With DFT-HSE06, we obtain for FrGaS2 (space group C2/c) a calculated band gap of 4.02 eV. With DFT-HSE06, we obtain for Fe₉Ge (space group C2/m, monoclinic) a magnetization M of 2.48 μB per atom. Calculations on a neutral Ni antisite on the Ti site (site 2 of 2) in Al₂GaNiRh₂Ti₃ (space group Amm2, orthorhombic) (supercell of 27 atoms) with DFT-r2SCAN yield an average displacement of first-nearest-neighbor atoms away from the defect site of -0.048 angstrom and a maximum host-atom displacement Δr_max of 0.192 angstrom. Calculations on a sheet of YInI6 (space group C2) (2 layers) with rVV10 yield a cleavage energy of 0.26 J/m^2.